Calculated properties

[DD-PBE0] missing oxygen atom in amorphous In-Ga-Zn oxide with In, Ga and Zn in the atomic ratio 1:1:4, sample #4, 156 atoms (remark: a learned potential made the glass; not checked against measurements; corrected for the glass's own relaxation): transition level below conduction band (+2/0, between each charge's most stable site) = 0.35 eV
[HSE06 (relaxed in HSE06)] O at an interstitial site in amorphous In-Ga-Zn oxide (In:Ga:Zn = 2:1:2 at. ratio), at a site where it rests at charge 0 as a peroxide ion, with O bonded to Ga at 2.12 Å, In at 2.23 Å, and O bonded to Ga at 1.94 Å, Zn at 1.97 Å (remark: a learned potential made the glass; not checked against measurements, and a related check on crystals missed; the RPA puts such levels lower in energy; one site in one model; the glass itself moved as HSE06 relaxed it): transition level below conduction band (0/-2) = 0.70 eV